Relaxed structures from a DFT study of these cases:
- a 2-atom Au cluster on W(110), with half a layer of O in threefold hollows (2×1)
- a single Au adatom on W(110), with half a layer of O in threefold hollows (2×1)
- a 3-atom Au cluster on W(110), with half a layer of O in threefold hollows (2×1)
- a 4-atom Au cluster on W(110), with half a layer of O in threefold hollows (2×1)
- a 5-atom Au cluster on W(110), with half a layer of O in threefold hollows (2×1)
- a 6-atom Au cluster on W(110), with half a layer of O in threefold hollows (2×1)

They can include metastable forms and reference structures, such as a clean host or a free molecule. Learned potentials proposed many of the starting structures, and made any amorphous part.

A slab (Au5O8W64), relaxed in PBEsol with the first 32 atoms held:
77
Lattice="10.9511 0 0 -3.6504 10.3248 0 0 0 26.4" pbc="T T F"
W 0.913 1.291 2
W 3.65 1.291 2
W 6.388 1.291 2
W 9.126 1.291 2
W 0 3.872 2
W 2.738 3.872 2
W 5.476 3.872 2
W 8.213 3.872 2
W -0.913 6.453 2
W 1.825 6.453 2
W 4.563 6.453 2
W 7.301 6.453 2
W -1.825 9.034 2
W 0.913 9.034 2
W 3.65 9.034 2
W 6.388 9.034 2
W 0 0 4.235
W 2.738 0 4.235
W 5.476 0 4.235
W 8.213 0 4.235
W -0.913 2.581 4.235
W 1.825 2.581 4.235
W 4.563 2.581 4.235
W 7.301 2.581 4.235
W -1.825 5.162 4.235
W 0.913 5.162 4.235
W 3.65 5.162 4.235
W 6.388 5.162 4.235
W -2.738 7.744 4.235
W 0 7.744 4.235
W 2.738 7.744 4.235
W 5.476 7.744 4.235
W 9.11 1.304 6.426
W 8.196 3.884 6.423
W 7.278 6.464 6.424
W 6.369 9.049 6.432
W 0.902 1.289 6.476
W 3.631 1.304 6.473
W 6.38 1.317 6.467
W -0.009 3.87 6.469
W 2.722 3.881 6.488
W 5.457 3.888 6.487
W -0.92 6.454 6.47
W 1.808 6.469 6.484
W 4.537 6.476 6.494
W -1.831 9.041 6.484
W 0.898 9.05 6.477
W 3.639 9.059 6.48
W 10.858 0.101 8.624
W 9.942 2.671 8.608
W 9.011 5.247 8.599
W 8.097 7.824 8.614
W 5.381 0.121 8.668
W 1.812 2.552 8.733
W 7.306 2.558 8.656
W 4.481 2.651 8.716
W 0.864 5.141 8.709
W 6.39 5.139 8.66
W 3.554 5.244 8.72
W -0.04 7.72 8.716
W 5.479 7.723 8.667
W 2.646 7.852 8.704
W -0.908 10.302 8.728
W 4.567 10.306 8.664
O 6.886 0.944 9.848
O 0.361 3.463 9.845
O 5.982 3.508 9.847
O -0.576 6.048 9.837
O -1.507 8.636 9.835
O 1.306 0.873 9.86
O 5.087 6.105 9.854
O 4.175 8.69 9.857
Au 3.172 3.595 10.9
Au 2.239 6.261 10.867
Au 1.249 8.914 10.857
Au 2.495 4.9 13.122
Au 1.654 7.529 13.097

A slab (Au6O8W64), relaxed in r2SCAN+rVV10 with the first 32 atoms held:
78
Lattice="10.9511 0 0 -3.6504 10.3248 0 0 0 26.4" pbc="T T F"
W 0.913 1.291 2
W 3.65 1.291 2
W 6.388 1.291 2
W 9.126 1.291 2
W 0 3.872 2
W 2.738 3.872 2
W 5.476 3.872 2
W 8.213 3.872 2
W -0.913 6.453 2
W 1.825 6.453 2
W 4.563 6.453 2
W 7.301 6.453 2
W -1.825 9.034 2
W 0.913 9.034 2
W 3.65 9.034 2
W 6.388 9.034 2
W 0 0 4.235
W 2.738 0 4.235
W 5.476 0 4.235
W 8.213 0 4.235
W -0.913 2.581 4.235
W 1.825 2.581 4.235
W 4.563 2.581 4.235
W 7.301 2.581 4.235
W -1.825 5.162 4.235
W 0.913 5.162 4.235
W 3.65 5.162 4.235
W 6.388 5.162 4.235
W -2.738 7.744 4.235
W 0 7.744 4.235
W 2.738 7.744 4.235
W 5.476 7.744 4.235
W 3.64 1.3 6.449
W 0.899 1.302 6.497
W 6.388 1.303 6.477
W 9.105 1.304 6.461
W -0.022 3.878 6.486
W 2.715 3.879 6.452
W 5.458 3.877 6.481
W 8.195 3.882 6.473
W -0.926 6.458 6.476
W 1.815 6.47 6.485
W 4.548 6.466 6.507
W 7.282 6.46 6.458
W 3.641 9.047 6.509
W 6.373 9.048 6.456
W -1.821 9.055 6.473
W 0.902 9.05 6.468
W 4.46 2.665 8.637
W 8.103 7.846 8.644
W 5.388 0.098 8.688
W 10.853 0.091 8.662
W 7.285 2.542 8.742
W 1.836 2.557 8.698
W 9.944 2.638 8.7
W 0.902 5.135 8.706
W 6.343 5.135 8.703
W 3.545 5.211 8.713
W 9.019 5.255 8.681
W -0.042 7.74 8.683
W 5.498 7.728 8.724
W 2.649 7.85 8.728
W -0.9 10.318 8.719
W 4.57 10.303 8.715
O -0.466 6.094 9.828
O -1.454 8.686 9.845
O 1.317 0.914 9.856
O 6.84 0.903 9.898
O 0.469 3.463 9.866
O 5.837 3.467 9.867
O 4.958 6.064 9.869
O 4.167 8.682 9.898
Au 8.697 3.661 10.899
Au 2.204 6.143 10.892
Au 7.686 6.328 10.855
Au 1.228 8.833 10.885
Au -1.467 5.539 12.645
Au 0.692 7.101 12.868

A slab (Au6O8W64), relaxed in RPBE with the first 32 atoms held:
78
Lattice="10.9511 0 0 -3.6504 10.3248 0 0 0 26.4" pbc="T T F"
W 0.913 1.291 2
W 3.65 1.291 2
W 6.388 1.291 2
W 9.126 1.291 2
W 0 3.872 2
W 2.738 3.872 2
W 5.476 3.872 2
W 8.213 3.872 2
W -0.913 6.453 2
W 1.825 6.453 2
W 4.563 6.453 2
W 7.301 6.453 2
W -1.825 9.034 2
W 0.913 9.034 2
W 3.65 9.034 2
W 6.388 9.034 2
W 0 0 4.235
W 2.738 0 4.235
W 5.476 0 4.235
W 8.213 0 4.235
W -0.913 2.581 4.235
W 1.825 2.581 4.235
W 4.563 2.581 4.235
W 7.301 2.581 4.235
W -1.825 5.162 4.235
W 0.913 5.162 4.235
W 3.65 5.162 4.235
W 6.388 5.162 4.235
W -2.738 7.744 4.235
W 0 7.744 4.235
W 2.738 7.744 4.235
W 5.476 7.744 4.235
W 0.897 1.302 6.544
W 3.639 1.299 6.492
W 6.386 1.301 6.526
W 9.103 1.306 6.506
W -0.022 3.878 6.536
W 2.714 3.882 6.497
W 5.458 3.876 6.53
W 8.194 3.882 6.521
W -0.926 6.456 6.53
W 1.814 6.472 6.533
W 7.283 6.459 6.505
W 0.903 9.049 6.516
W 6.373 9.049 6.501
W -1.822 9.05 6.522
W 4.548 6.464 6.555
W 3.64 9.045 6.561
W 10.848 0.095 8.741
W 4.456 2.667 8.716
W 8.093 7.839 8.737
W 5.382 0.095 8.781
W 1.828 2.565 8.779
W 7.278 2.554 8.838
W 9.941 2.648 8.792
W 0.898 5.146 8.799
W 6.342 5.145 8.798
W 3.543 5.22 8.801
W 9.016 5.251 8.784
W -0.044 7.746 8.781
W 5.483 7.738 8.804
W 2.64 7.846 8.832
W -0.912 10.322 8.799
W 4.562 10.314 8.8
O 1.319 0.919 9.976
O 6.835 0.909 10.023
O 0.476 3.47 9.99
O 5.818 3.47 9.991
O -0.471 6.1 9.958
O 4.961 6.078 9.991
O -1.462 8.696 9.963
O 4.181 8.701 10.023
Au 7.698 6.32 11.038
Au 8.707 3.624 11.086
Au 2.225 6.106 11.073
Au 1.242 8.82 11.072
Au -1.604 5.474 13.039
Au 0.698 7.057 13.131

A slab (Au6O8W64), relaxed in PBEsol with the first 32 atoms held:
78
Lattice="10.9511 0 0 -3.6504 10.3248 0 0 0 26.4" pbc="T T F"
W 0.913 1.291 2
W 3.65 1.291 2
W 6.388 1.291 2
W 9.126 1.291 2
W 0 3.872 2
W 2.738 3.872 2
W 5.476 3.872 2
W 8.213 3.872 2
W -0.913 6.453 2
W 1.825 6.453 2
W 4.563 6.453 2
W 7.301 6.453 2
W -1.825 9.034 2
W 0.913 9.034 2
W 3.65 9.034 2
W 6.388 9.034 2
W 0 0 4.235
W 2.738 0 4.235
W 5.476 0 4.235
W 8.213 0 4.235
W -0.913 2.581 4.235
W 1.825 2.581 4.235
W 4.563 2.581 4.235
W 7.301 2.581 4.235
W -1.825 5.162 4.235
W 0.913 5.162 4.235
W 3.65 5.162 4.235
W 6.388 5.162 4.235
W -2.738 7.744 4.235
W 0 7.744 4.235
W 2.738 7.744 4.235
W 5.476 7.744 4.235
W 3.639 1.302 6.442
W 2.713 3.881 6.445
W 0.897 1.303 6.486
W 6.386 1.302 6.465
W 9.103 1.305 6.451
W -0.024 3.877 6.473
W 5.455 3.877 6.47
W 8.192 3.882 6.464
W -0.926 6.459 6.462
W 1.815 6.472 6.477
W 4.548 6.465 6.498
W 7.281 6.461 6.452
W 3.642 9.048 6.494
W -1.821 9.055 6.464
W 0.903 9.052 6.46
W 6.374 9.051 6.45
W 10.854 0.102 8.646
W 4.459 2.673 8.62
W 8.102 7.857 8.63
W 5.391 0.105 8.674
W 7.277 2.546 8.722
W 1.83 2.56 8.678
W 9.947 2.645 8.68
W 0.888 5.134 8.685
W 6.335 5.134 8.688
W 3.545 5.22 8.697
W 9.021 5.265 8.657
W -0.05 7.741 8.664
W 5.489 7.729 8.706
W 2.655 7.861 8.705
W -0.904 10.322 8.696
W 4.566 10.307 8.691
O 1.33 0.916 9.838
O 0.469 3.465 9.848
O -0.466 6.097 9.811
O -1.445 8.692 9.825
O 6.847 0.904 9.879
O 5.84 3.464 9.851
O 4.962 6.065 9.856
O 4.173 8.69 9.878
Au 7.689 6.319 10.819
Au 8.692 3.68 10.864
Au 2.193 6.162 10.853
Au 1.235 8.817 10.853
Au -1.495 5.541 12.63
Au 0.668 7.082 12.82
